According to PBEsol+U, Sb_Ti in tetragonal PbTiO3 in P4mm, No. 99 (1-in-8 replacement) (remark: doubtful) has a total magnetic moment per cell of 0.002 Bohr magnetons and a largest local magnetic moment (spin contribution) of 0.001 Bohr magnetons.